Computed values

- substrate-free HfO2 film with a thickness of 8 cation layers, cut parallel to the (001) plane of the polar Pca21 crystal, polar axis along c, 1×2 supercell, 1 O²⁻ transferred from the negative to the positive surface per 52 Å²: r²SCAN+rVV10 (remark: not checked against measurements) percentage change from bulk in the separation of cation layers 5 and 6 (labelled from the positively polarised face) -0.1 %